benitoite-type BaTiGe$_{3}$O$_{9}$; r²SCAN (remark: signs depend on the cell's orientation); second-harmonic coefficient (d22): 0.15 pm/V